DFT results

r2SCAN run on AuSnBi (F-43m), (110) surface, 9.7 Å film (remark: doubtful) finished: density of states within about 0.2 eV of the Fermi level = 0.441 states/eV per atom